r²SCAN+rVV10 run on Ra2IBrF2 (P4mm) finished: principal EFG component Vzz at the I site = -0.38 ×10²¹ V/m², quadrupole asymmetry parameter for iodine = 0.00, abs(CQ) for I = 6.29 MHz, highest ν_NQR(I) = 1.89 MHz, principal EFG component Vzz at the Br site = -1.37 ×10²¹ V/m², quadrupole asymmetry parameter for bromine = 0.00